According to r2SCAN, Cs3Cu3P2 (R-3m) has a density of 4.68 g/cm³, an energy above the convex hull of competing phases of -37 meV atom⁻¹ and an atomisation energy per atom of 2.95 eV atom⁻¹.

According to r2SCAN, VSeCl (I-4m2) has a formation energy of -1.3 eV atom⁻¹.